* monoclinic La4Ru3C5 (C2/m, #12): r²SCAN interband ε2 at 0.5 eV 62, interband ε2 at 0.75 eV 38, interband ε2 at 1 eV 22, interband ε2 at 1.25 eV 19, interband ε2 at 1.5 eV 15, interband ε2 at 2 eV 15
* tetragonal LaSnSe (I4/mmm, #139): r²SCAN+rVV10 CIELAB lightness 64, colour parameter a* 2, CIE b* -5, CIELAB chroma C* 6